{"compound": "FeO6Sr2Ta", "space_group": "No. 123", "system": "+1.5% uniaxial strain along [100], other dimensions held", "method": "DFT-r2SCAN", "mean distance to the nearest neighbour [Å]": 2.114, "shortest distance from O to its first shell of neighbours [Å]": 1.956, "longest distance from O to its first shell of neighbours [Å]": 2.094}
{"compound": "AsNaZn", "space_group": "No. 129", "system": "+2.25% biaxial strain in the (001) plane, other dimensions held", "method": "DFT-PBEsol", "mean distance to the nearest neighbour [Å]": 2.751, "shortest distance from As to its first shell of neighbours [Å]": 2.592, "longest distance from As to its first shell of neighbours [Å]": 2.592}
{"compound": "ordered Sn0.75Ge0.25O2", "space_group": "No. 47", "system": "+1.5% shear strain between [001] and [010]", "method": "DFT-PBE", "mean distance to the nearest neighbour [Å]": 2.023, "shortest distance from Sn to its first shell of neighbours [Å]": 2.046, "longest distance from Sn to its first shell of neighbours [Å]": 2.151}
{"compound": "ordered Si0.5Ge2.5N4", "space_group": "No. 6", "system": "+2.25% shear strain between [010] and [001]", "method": "DFT-PBEsol", "mean distance to the nearest neighbour [Å]": 1.805, "shortest distance from N to its first shell of neighbours [Å]": 1.739, "longest distance from N to its first shell of neighbours [Å]": 1.872}
{"compound": "ordered Hf0.375Ti0.625N", "space_group": "No. 47", "system": "+1.6% uniaxial strain along [100], other dimensions held", "method": "DFT-PBE", "mean distance to the nearest neighbour [Å]": 2.157, "shortest distance from Hf to its first shell of neighbours [Å]": 2.158, "longest distance from Hf to its first shell of neighbours [Å]": 2.228}
{"compound": "ordered Sn0.5Ge0.5F4", "space_group": "No. 12", "system": "+2% uniaxial strain along [010], other dimensions held", "method": "PBE+D3(BJ)", "mean distance to the nearest neighbour [Å]": 1.865, "shortest distance from Sn to its first shell of neighbours [Å]": 1.892, "longest distance from Sn to its first shell of neighbours [Å]": 2.086}
{"compound": "AsGe2V", "system": "sheet, +0.5% biaxial strain in its plane", "method": "DFT-PBE", "mean distance to the nearest neighbour [Å]": 2.510, "height between the outermost atoms [Å]": 4.066, "shortest distance from As to its first shell of neighbours [Å]": 2.455, "longest distance from As to its first shell of neighbours [Å]": 2.682}
{"compound": "Mn3GeO4", "space_group": "Cm", "system": "+2% uniaxial strain along [010], other dimensions held", "method": "rev-vdW-DF2", "mean distance to the nearest neighbour [Å]": 2.050, "shortest distance from Ge to its first shell of neighbours [Å]": 1.885, "longest distance from Ge to its first shell of neighbours [Å]": 1.885}
{"compound": "Sn4S2SeTe", "space_group": "Pm", "system": "-1.5% biaxial strain in the (001) plane, other dimensions held", "method": "rev-vdW-DF2", "mean distance to the nearest neighbour [Å]": 2.726, "shortest distance from Se to its first shell of neighbours [Å]": 2.760, "longest distance from Se to its first shell of neighbours [Å]": 2.849}
{"compound": "LaO6Sc2Y", "space_group": "No. 123", "system": "on the lattice of LaYTi2O6", "method": "DFT-PBEsol", "mean distance to the nearest neighbour [Å]": 2.089, "mean distance from the Sc site to its 6 nearest neighbours [Å]": 1.937}
{"compound": "Mn3O12PbV4", "space_group": "No. 204", "system": "on the lattice of CaMn3V4O12", "method": "DFT-PBE", "mean distance to the nearest neighbour [Å]": 1.998, "mean distance from the Pb site to its 12 nearest neighbours [Å]": 2.684}
{"compound": "BaN2Si", "space_group": "No. 156", "system": "on the lattice of PbSiN2", "method": "PBE+D3(BJ)", "mean distance to the nearest neighbour [Å]": 1.909, "mean distance from the Ba site to its 3 nearest neighbours [Å]": 2.382}
{"compound": "MoSe4Sn", "space_group": "No. 187", "system": "on the lattice of MoReSe4", "method": "PBE+D3(BJ)", "mean distance to the nearest neighbour [Å]": 2.625, "mean distance from the Sn site to its 6 nearest neighbours [Å]": 2.739}
{"compound": "Ti2Rh", "space_group": "I4/mcm", "system": "on the lattice of Zr2Rh", "method": "DFT-r2SCAN", "mean distance to the nearest neighbour [Å]": 2.766, "mean distance from the Ti site to its 15 nearest neighbours [Å]": 3.254}
{"compound": "Ba2YNbO6", "space_group": "Fm-3m", "system": "+5.4% shear strain between [110] and [001]", "method": "DFT-PBEsol", "remark": "doubtful", "mean distance to the nearest neighbour [Å]": 2.191, "shortest distance from Ba to its first shell of neighbours [Å]": 2.887, "longest distance from Ba to its first shell of neighbours [Å]": 3.087}
{"compound": "CuFeSe2", "space_group": "No. 111", "system": "+3% biaxial strain in the (001) plane, other dimensions held", "method": "DFT-PBEsol", "mean distance to the nearest neighbour [Å]": 2.389, "shortest distance from Cu to its first shell of neighbours [Å]": 2.428, "longest distance from Cu to its first shell of neighbours [Å]": 2.753}
{"compound": "Br2MoO2", "system": "sheet, -0.5% biaxial strain in its plane", "method": "DFT-PBE", "mean distance to the nearest neighbour [Å]": 2.034, "height between the outermost atoms [Å]": 4.851}
{"compound": "TiBiAl2O6", "space_group": "R3", "system": "+3% shear strain between [11-20] and [1-100]", "method": "DFT-PBEsol", "mean distance to the nearest neighbour [Å]": 1.933, "shortest distance from Bi to its first shell of neighbours [Å]": 2.274, "longest distance from Bi to its first shell of neighbours [Å]": 2.537}
{"compound": "ordered Nb0.75Ta0.25O2", "space_group": "No. 65", "system": "on the lattice of Nb3VO8", "method": "DFT-r2SCAN", "mean distance to the nearest neighbour [Å]": 1.966, "mean distance from the Ta site to its 6 nearest neighbours [Å]": 1.989}
{"compound": "Ba3SnNb2O9", "space_group": "P-3m1", "system": "+1.5% shear strain between [11-20] and [1-100]", "method": "DFT-PBEsol", "mean distance to the nearest neighbour [Å]": 2.167, "shortest distance from O to its first shell of neighbours [Å]": 1.901, "longest distance from O to its first shell of neighbours [Å]": 2.126}
{"compound": "Nb2WCrN4", "space_group": "Amm2", "system": "+2% biaxial strain in the (001) plane, other dimensions held", "method": "DFT-PBEsol", "mean distance to the nearest neighbour [Å]": 2.168, "shortest distance from N to its first shell of neighbours [Å]": 2.155, "longest distance from N to its first shell of neighbours [Å]": 2.233}
{"compound": "InZn", "space_group": "No. 187", "system": "on the lattice of CdIn", "method": "DFT-PBE", "mean distance to the nearest neighbour [Å]": 3.281, "mean distance from the Zn site to its 12 nearest neighbours [Å]": 3.312}
{"compound": "Al5B2P7", "space_group": "Imm2", "system": "+3% biaxial strain in the (001) plane, other dimensions held", "method": "DFT-PBEsol", "mean distance to the nearest neighbour [Å]": 2.217, "shortest distance from B to its first shell of neighbours [Å]": 2.026, "longest distance from B to its first shell of neighbours [Å]": 2.172}
{"compound": "GaS", "system": "sheet, +1.5% uniaxial strain in its plane, at right angles to a shortest lattice vector", "method": "DFT-PBEsol", "remark": "doubtful", "mean distance to the nearest neighbour [Å]": 2.329, "shortest distance from Ga to its first shell of neighbours [Å]": 2.329}